DFT results

At the r2SCAN+rVV10 level, an I atom occupying a Sb lattice site in ordered AlSb$_{0.75}$As$_{0.25}$ (No. 215) (ordered alloy) shows a Bader charge of the I atom (defect charge +2) of -0.82 e, a Bader charge of the I atom (defect charge +1) of -0.81 e and a Bader charge of the I atom (defect charge 0) of -0.81 e.